{"compound": "CoNi5Cu4 (110) surface", "space_group": "P4/mmm", "system": "5.2 Å film", "method": "r2SCAN", "N(E) within ~0.2 eV of EF [states/eV per atom]": 0.964, "largest local spin magnetic moment μ_spin [μB]": 2.128}
{"compound": "SrMgAgZn", "space_group": "R3m", "system": "(11-20) surface, 7.0 Å film", "method": "r2SCAN", "N(E) within ~0.2 eV of EF [states/eV per atom]": 0.511}